{"formula": "monoclinic HfSSe", "sg": "C2/m", "xc": "rVV10", "computed lowest direct band-gap energy E_dir [eV]": 0.765}
{"formula": "hexagonal UCuGa", "sg": "P63/mmc", "xc": "DFT (PBEsol)", "density of states within about 0.2 eV of the Fermi energy [states/eV per atom]": 1.373, "spin polarization near the Fermi level [%]": 44.11, "largest local magnetic moment (spin contribution) [Bohr magnetons]": 1.957}
{"formula": "B-Ta2O5", "case": "gallium substituting for tantalum (GaTa), 8.33% Ga substitution", "xc": "DFT (PBEsol)", "remark": "doubtful: the moment doesn't fit the electron count, so bands are partly filled on this k-mesh", "total spin moment ms of the cell [Bohr magnetons]": 1.896, "largest local magnetic moment (spin contribution) [Bohr magnetons]": 0.636}
{"formula": "trigonal WMo5N3", "sg": "P3m1", "case": "neutral vacant molybdenum site (VMo) (site 1 of 5), cell size N_atoms = 36", "xc": "r2SCAN meta-GGA", "average outward breathing displacement of the defect's nearest neighbours [angstrom]": 0.010, "displacement d_max of the most displaced host atom [angstrom]": 0.086}
{"formula": "trigonal RuNiSi", "sg": "P3m1", "case": "zinc substituting for nickel (ZnNi) (next to 3 Ni, 6 Ru and 5 Si), 1/12 substitution", "xc": "HSE06 hybrid DFT", "remark": "doubtful: it includes the strain energy of another functional's geometry", "substitutional energy [eV]": 1.16}
{"formula": "monoclinic Ag4HgGe2S7", "sg": "Cc", "case": "platinum substituting for silver (PtAg) (site 4 of 4), 1/8 substitution", "xc": "HSE06 hybrid DFT", "computed max. energy gap near EF [eV]": 0.921, "computed occupied-unoccupied gap [eV]": 0.921, "total spin moment ms of the cell [Bohr magnetons]": 1, "largest local magnetic moment (spin contribution) [Bohr magnetons]": 0.505}
{"formula": "monoclinic Pt2AgAuGa4", "sg": "Pm", "xc": "HSE06 hybrid DFT", "computed bandgap [eV]": 0.00}
{"formula": "monoclinic W2S3Te", "sg": "P2/m", "xc": "DFT-LDA", "computed lowest direct band-gap energy E_dir [eV]": 1.259}
{"formula": "trigonal Sc3URe8", "sg": "P3m1", "xc": "DFT (PBEsol)", "lattice parameter a [angstrom]": 5.243, "cell parameter along the c axis [angstrom]": 8.627}
{"formula": "tetragonal TlCuMnSe2", "sg": "I-4m2", "case": "neutral manganese antisite on the copper site (MnCu), cell size N_atoms = 25", "xc": "optB88-vdW", "remark": "not the ground state", "total spin moment ms of the cell [Bohr magnetons]": 29, "largest local magnetic moment (spin contribution) [Bohr magnetons]": 4.207}
{"formula": "monoclinic TaCoTe2", "sg": "P21/c", "case": "nanosheet, 1-layer", "xc": "r2SCAN+D3(BJ)", "density of states within about 0.2 eV of the Fermi energy [states/eV per atom]": 0.427}
{"formula": "rhombohedral Y5N", "sg": "R-3m", "xc": "r2SCAN meta-GGA", "formation energy per atom [eV/atom]": -0.59}